Calculated properties

Formula  Symmetry  Case  Functional  Remark  Formation energy [eV]
Ni3CuAl2  P4/mmm, no. 123  neutral vacancy on the Ni sublattice (next to 8 Al and 6 Ni), 24-atom cell, from the pure elements  LAK  doubtful: it includes the strain energy of another functional's geometry  1.21
LiMgCl2Br  P21/m  neutral Li vacancy, 30-atom cell, from the pure elements  SevenNet-0+D3(BJ) (machine-learned potential)  -  3.39